1. La4Al3 (P6/mmm, hexagonal): DFT-PBEsol K0 50 GPa
2. ZnInSbTe (Pca21, orthorhombic), temperature: 600, bands: hse06, carriers: holes, doping: 19: strained cells' stresses (r2SCAN) longitudinal modulus used as AMSET input 75 GPa
3. Ag3CdIn4 (I4/mmm): r2SCAN+rVV10 average volume per atom 20.8 Å³/atom
4. majindeite (Mg2Mo3O8): DFT-r2SCAN K0 180 GPa